Calculated properties

AM05 run on NbPtIn (space group #189) finished: DOS near EF (about ±0.2 eV) = 0.808 states/eV per atom
AM05 run on TiTaRu2Ga4 (space group P4mm) finished: DOS near EF (about ±0.2 eV) = 0.678 states/eV per atom
PBEsol run on CePtPO (space group P4/nmm) (remark: doubtful: the average over energy may be far from the value at the Fermi level itself, and can even change the other way) finished: DOS near EF (about ±0.2 eV) = 1.264 states/eV per atom
r2SCAN+rVV10 run on TiAg2Al5 (space group #139), constrained to the TiCo2Al5 lattice finished: DOS near EF (about ±0.2 eV) = 0.356 states/eV per atom
MS1 run on CaWF6 (space group #225) finished: DOS near EF (about ±0.2 eV) = 1.889 states/eV per atom
HLE17 run on LaAuCu2 (space group #38) finished: DOS near EF (about ±0.2 eV) = 0.742 states/eV per atom
LDA run on Pd2Si (space group #189), uniaxially strained by -1.5% along [11-20] finished: DOS near EF (about ±0.2 eV) = 0.204 states/eV per atom, strain-induced change in total energy = 1.113 meV atom⁻¹, applied uniaxial stress (σ > 0 for tension) = -1.789 GPa
HSE06 run on Pt3Fe3Cu2 (space group #65), constrained to the Ni3Fe3Cu2 lattice finished: DOS near EF (about ±0.2 eV) = 0.315 states/eV per atom, spin polarization P close to the Fermi level = -36.74 %, maximum site-projected spin moment = 3.422 Bohr magnetons
vdW-DF run on α-Cr, under biaxial strain of +0.5% in the (001) plane finished: DOS near EF (about ±0.2 eV) = 0.697 states/eV per atom, ⟨vF⟩ = 5.383 10⁵ m/s
r2SCAN run on BaCu2Ga (space group #166) finished: DOS near EF (about ±0.2 eV) = 0.476 states/eV per atom, ⟨vF⟩ = 6.018 10⁵ m/s
r2SCAN+SOC run on Cu2InSn (space group #38) finished: DOS near EF (about ±0.2 eV) = 0.291 states/eV per atom, ⟨vF⟩ = 12.03 10⁵ m/s
PBEsol run on Ni2CuSn (space group Pmmn) finished: DOS near EF (about ±0.2 eV) = 0.515 states/eV per atom, E − E(Fm-3m) = -10.05 meV atom⁻¹
PBEsol run on TiNb2AlC3 (space group R3m) finished: DOS near EF (about ±0.2 eV) = 0.618 states/eV per atom
r2SCAN run on Bi2RuAlO6 (space group R-3), +0.5% biaxial strain in the (0001) plane finished: DOS near EF (about ±0.2 eV) = 0.418 states/eV per atom, spin polarization P close to the Fermi level = -99.94 %, maximum site-projected spin moment = 0.753 Bohr magnetons, strain-induced change in total energy = 0.636 meV atom⁻¹, average in-plane stress (tensile positive) = 1.997 GPa
BEEF-vdW run on MgHg2SSe2 (space group #156) finished: DOS near EF (about ±0.2 eV) = 0.431 states/eV per atom
r2SCAN run on VCu3 (space group #59) finished: DOS near EF (about ±0.2 eV) = 0.497 states/eV per atom, E − E(P4/mmm) = 89.68 meV atom⁻¹
rSCAN run on Zr3TiBi4 (space group #156) finished: DOS near EF (about ±0.2 eV) = 0.579 states/eV per atom
HSE06 run on LaHgPb (space group #186) finished: DOS near EF (about ±0.2 eV) = 0.567 states/eV per atom, VRH shear modulus G = 19.19 GPa, Young's modulus (Voigt–Reuss–Hill average) = 51.17 GPa, elastic tensor component C11 = 79.09 GPa, elastic tensor component C12 = 58.32 GPa, elastic tensor component C13 = 31.34 GPa
BLYP run on TiZnAl (space group #194), uniaxially strained by +1% along [1-100] (remark: doubtful) finished: DOS near EF (about ±0.2 eV) = 0.524 states/eV per atom
LDA run on CeCo2Al3 (space group #191) finished: DOS near EF (about ±0.2 eV) = 1.358 states/eV per atom, maximum site-projected spin moment = 0.000 Bohr magnetons
SCAN run on W4Al3 (space group I4/mmm) finished: DOS near EF (about ±0.2 eV) = 0.460 states/eV per atom
PBEsol run on Ga3Te2Se2 (space group #12) finished: DOS near EF (about ±0.2 eV) = 0.254 states/eV per atom
r2SCAN run on ZnGa3 (space group #123), uniaxial [110] strain of +1.5%, laterally clamped finished: DOS near EF (about ±0.2 eV) = 0.375 states/eV per atom, ⟨vF⟩ = 12.50 10⁵ m/s, applied uniaxial stress (σ > 0 for tension) = 1.540 GPa
revTPSS run on Cr2GaC MAX phase (space group P63/mmc), -3% biaxial strain in the (0001) plane finished: DOS near EF (about ±0.2 eV) = 0.711 states/eV per atom, strain-induced change in total energy = 23.31 meV atom⁻¹, average in-plane stress (tensile positive) = -12.05 GPa
HSE12s run on CrB (space group #63), [001]–[010] shear strain: +1.5% finished: DOS near EF (about ±0.2 eV) = 0.421 states/eV per atom, ⟨vF⟩ = 4.932 10⁵ m/s, strain-induced change in total energy = 1.320 meV atom⁻¹, τ = 3.602 GPa
LDA run on purple plague (AuAl2) (space group #225), [001]–[110] shear strain: +1.5% finished: DOS near EF (about ±0.2 eV) = 0.294 states/eV per atom, ⟨vF⟩ = 11.27 10⁵ m/s
r2SCAN run on NbVRu4Zn2 (space group P4/mmm), +1% uniaxial strain along [110] finished: DOS near EF (about ±0.2 eV) = 0.575 states/eV per atom, strain-induced change in total energy = 1.366 meV atom⁻¹, applied uniaxial stress (σ > 0 for tension) = 3.074 GPa
r2SCAN+SOC run on Mg5Cd (space group #38) (remark: doubtful) finished: DOS near EF (about ±0.2 eV) = 0.307 states/eV per atom
LDA run on NiSe2 (space group #194) finished: DOS near EF (about ±0.2 eV) = 0.594 states/eV per atom
HSE03 run on TlAu2Sb (space group #123) finished: DOS near EF (about ±0.2 eV) = 0.383 states/eV per atom, ⟨vF⟩ = 10.43 10⁵ m/s
HSEsol run on TaNbPd4 (space group #65), under biaxial strain of -2% in the (001) plane finished: DOS near EF (about ±0.2 eV) = 0.337 states/eV per atom, strain-induced change in total energy = 20.47 meV atom⁻¹, average in-plane stress (tensile positive) = -11.10 GPa
r2SCAN+rVV10 run on LuTi2Ir2 (space group #139) finished: DOS near EF (about ±0.2 eV) = 0.861 states/eV per atom